First-principles data

[HSE06 on r2SCAN geometries] low-density a-InGaZnO₄ (ρ = 5.24 g/cm³), O atom (bonded to 1 In, 1 Ga and 1 Zn; 2.64 Å from the defect) at an O vacancy holding one H (charge -1; as H on metal; the missing O was bonded to 2 In, 1 Ga and 1 Zn; nearest metals Zn at 1.8 Å, Ga at 1.9 Å, In at 2.0 Å, In at 2.6 Å and In at 3.8 Å) (remark: such values missed their lab check; a learned potential made the glass; it may ionize in a larger cell; metals trap two of the electrons, and in HSE06 such forms are almost never as stable as charge +1): ¹⁷O quadrupole coupling C_Q (eQV_zz/h) = 5.56 MHz